{"compound": "vacant Al site near the boundary between Al2O3 and Al0.25Ga0.75N(0001)", "system": "6.0 Å into the Al0.25Ga0.75N from interface 1, the Ga face, (0001), of Al0.25Ga0.75N against Al2O3, at a site bonded to 4 N", "method": "hybrid DFT (HSE06)", "remark": "one site in one model; this method missed its lab check", "vertical level above valence band of Al0.25Ga0.75N (charge 0 to -1) [eV]": 2.23, "relaxation energy after the vertical transition (charge 0 to -1) [eV]": 0.66, "vertical level above valence band of Al0.25Ga0.75N (charge -1 to 0) [eV]": 1.03, "relaxation energy after the vertical transition (charge -1 to 0) [eV]": 0.54, "mass-weighted displacement ΔQ between the charge states (0/-1) [amu^½ Å]": 1.8}
{"compound": "EtOH adsorbed on amorphous Si3N4 with 4.3 F and 4.3 NH per nm²", "system": "coverage 0.86 per nm², intact", "method": "r2SCAN+rVV10", "remark": "not checked against measurements; one small patch, and a learned potential made the glass; the surface is metastable, as it has a lower form", "adsorption energy (negative if bound) [eV]": -0.75}
{"compound": "bare C54-phase TiSi2(001)", "system": "surface Ti atom (bonded to H and 7 Si, and to C and Al of the adsorbate; 0.1 Å above the adsorbate-free surface's top heavy atom) beside reacted AlMeCl2 (inserted into a surface bond), coverage 0.64 per nm²", "method": "RPBE ΔSCF on r2SCAN+rVV10 geometries", "remark": "its lab check passed, but had no case like this; the thin slab distorts; the surface is metastable, as it has a lower form; its calibration, in a metal, may not carry over; other products may be lower", "core-level Ti 2p3/2 binding energy (from the Fermi level, calibrated to one measured line) [eV]": 453.90}
{"compound": "SiC", "space_group": "F-43m, #216", "system": "substitutional Be on the Si site at the Si-core 90° Shockley partial, Burgers vector 1/6⟨112⟩, line along ⟨110⟩, glide plane (111), core structure: glide set, with the double-period reconstruction, one defect per 12.3 Å of line", "method": "dielectric-dependent r2SCAN hybrid on r2SCAN geometries", "remark": "the same calculation in r2SCAN missed its lab check in Si", "binding energy to the dislocation (positive if they attract, Fermi level at mid-gap, charge 0 at the core and -1 in the bulk) [eV]": 2.94}
{"compound": "hydroxylated α-Al2O3(0001), with 15.3 bridging OH per nm²", "system": "band of the antisymmetric Si-C stretch of CH3 bonded to Si (mixed with the Al-O stretch of OH bonded to two Al; rock of CH3 bonded to Si; 2 modes per cell) at the reacting site after the step O-H* + SiMe3(NMe2) → O-SiMe3* + HNMe2, 1.4 nm² cell", "method": "DFT (PBEsol)", "remark": "such values missed their lab check in r2SCAN+rVV10; the product may have lower forms", "harmonic wavenumber (intensity-weighted mean) [cm-1]": 645}
{"compound": "reaction Pt(MeCp)(CH2)(CH3)2* → Pt(MeCp)(CH3)2* + CH2* on Si-terminated PtSi(011) (axes b < a < c)", "method": "harmonic transition-state theory on rev-vdW-DF2", "remark": "this method missed its lab check on barriers", "log10 of the forward rate constant in s⁻¹ (200 °C)": 6.9, "log10 of the forward rate constant in s⁻¹ (300 °C)": 8.0, "log10 of the forward rate constant in s⁻¹ (400 °C)": 8.8, "log10 of the backward rate constant in s⁻¹ (300 °C, per site at unit coverages)": 5.8}
{"compound": "MgO", "space_group": "Fm-3m, #225", "system": "B on the Mg site neighboring F on the O site (B_Mg–F_O), charge 0, Cs symmetry, local vibrational mode: the highest of 2", "method": "HSE06 at r2SCAN's lattice", "remark": "its lab check passed, but had no case like this", "harmonic wavenumber [cm-1]": 999}
{"compound": "tetragonal SrTiO3", "space_group": "I4/mcm", "system": "Os on Ti's site, charge 0, spin 1, about C1 symmetry, nucleus: O with 1 Ti at 1.89 Å, 1 Os at 2.00 Å and 3 Sr at 2.74 to 2.80 Å, 2.0 Å from the atom with the most spin", "method": "hybrid DFT (HSE06)", "remark": "some of the distortion may be the host's own", "isotropic ¹⁷O hyperfine coupling a [MHz]": 0.37, "axial ¹⁷O hyperfine coupling b (A∥ = a + 2b) [MHz]": -2.55, "quadrupole coupling eQVzz/h of ¹⁷O [MHz]": -3.61, "field-gradient asymmetry η": 0.16, "net spin on the atom (in its Voronoi cell) [electrons]": 0.043, "net p spin on the atom (in its PAW sphere) [electrons]": 0.020}
{"compound": "Cu", "space_group": "Fm-3m", "system": "adsorbed atomic Br on the (100) surface, unreconstructed, with the step along [011], on the vicinal (9 -1 1) surface with terraces 11.4 Å wide, one Br per 7.6 Å of step", "method": "RPBE on rescaled PBEsol geometries", "remark": "the same calculation in r2SCAN+rVV10 missed its lab check", "binding energy to the step (from its best terrace site to its best step site, positive if it gathers at steps) [eV]": 0.17, "change in the step energy per length (on moving the Br from the terrace to the step) [meV/Å]": -22, "log10 of the ratio of its best step site's occupancy to its best terrace site's (dilute Boltzmann estimate at 25 °C)": 2.9, "log10 of the ratio of its best step site's occupancy to its best terrace site's (dilute Boltzmann estimate at 200 °C)": 1.9, "log10 of the ratio of its best step site's occupancy to its best terrace site's (dilute Boltzmann estimate at 400 °C)": 1.3}
{"compound": "α-GaN", "system": "As on the N site neighboring Mn on the Ga site (As_N–Mn_Ga), charge +1, spin 3/2, about Cs symmetry, nucleus: Ga with 4 N at 1.94 to 1.99 Å, 3.19 Å from the atom with the most spin, mean of 2 alike", "method": "hybrid DFT (HSE06)", "remark": "the isotropic part lacks core polarization", "principal ⁶⁹Ga hyperfine value (smallest in size) [MHz]": 12.5, "principal ⁶⁹Ga hyperfine value (middle in size) [MHz]": 13.2, "principal ⁶⁹Ga hyperfine value (largest in size) [MHz]": 14.8}
{"compound": "beta-Ga2O3", "space_group": "C2/m, #12", "system": "Li on the Ga site neighboring Li on the Ga site (Li_Ga–Li_Ga), charge -1, spin 1/2, on the Ga site with 4 O at a mean 1.84 Å and the Ga site with 4 O at a mean 1.84 Å, about C2 symmetry, nucleus: Ga with 4 O at 1.83 to 1.86 Å, 1.84 Å from the atom with the most spin, mean of 2 alike", "method": "PBEsol on HSE06 geometries", "quadrupole coupling eQVzz/h of ⁶⁹Ga [MHz]": -14.0, "net spin on the atom (in its Voronoi cell) [electrons]": -0.001}
{"compound": "TiSi", "space_group": "Pnma", "system": "Cu migration by the vacancy mechanism, on Si's site, paired with a vacancy of Si, axes b < c < a", "method": "PBEsol on r2SCAN geometries", "remark": "not checked against measurements; an upper bound; activation energies built on it missed their lab check", "migration barrier (along [010]) [eV]": 2.86, "upper bound on the migration barrier (in all three dimensions) [eV]": 2.90}
{"compound": "adsorbate-free NiAl(110)", "system": "ordered monolayer of the phosphonic acid C11H25O4P (R-PO(OH)2 → RPO3H* + ½ H2, R = 11-hydroxyundecyl)", "method": "rev-vdW-DF2", "remark": "not checked against measurements; a small difference, which magnifies errors", "reaction energy per added molecule (on going from 3.46 to 4.33 per nm², negative if favourable) [eV]": -3.9}
{"compound": "a shorted capacitor of wurtzite AlN (0001) between Ti-ended TiN(111) electrodes", "system": "8 cation planes thick, rock-salt TiN strained to fit the film, abrupt single-domain model, with 1 N added for each outermost cation at its top interface, polarized toward the top interface, planes counted from the interface that the polarization points away from", "method": "r2SCAN+rVV10", "remark": "not checked against measurements", "out-of-plane polar cation-anion offset in cation plane 1 [Å]": 0.59, "out-of-plane polar cation-anion offset in cation plane 2 [Å]": 0.60, "out-of-plane polar cation-anion offset in cation plane 3 [Å]": 0.60, "out-of-plane polar cation-anion offset in cation plane 4 [Å]": 0.60, "out-of-plane polar cation-anion offset in cation plane 5 [Å]": 0.60, "out-of-plane polar cation-anion offset in cation plane 6 [Å]": 0.60}
{"compound": "interstitial O near the interface of SiO2 on Si0.75Ge0.25(001) strained to Si", "system": "1.9 Å into the amorphous SiO2 from interface 1, bonded to 1 Ge + 2 Si at charge +1, bonded to 2 Si at charge -2, Fermi level at the VBM of Si0.75Ge0.25, against O2 molecules", "method": "hybrid DFT (HSE06)", "remark": "one site in one model; not converged with the cell's size; not checked against measurements", "formation energy (charge -2) [eV]": -0.87}
{"compound": "HfSiO4", "space_group": "I41/amd, #141", "system": "N on the O site (N_O), net spin 1 μB at charge 0 and 0 μB at charge -1", "method": "hybrid DFT (HSE06)", "remark": "such values missed their lab check", "emission width at 0 K (electron capture at charge 0) [eV]": 0.57, "emission width at 0 K (hole capture at charge -1) [eV]": 0.58}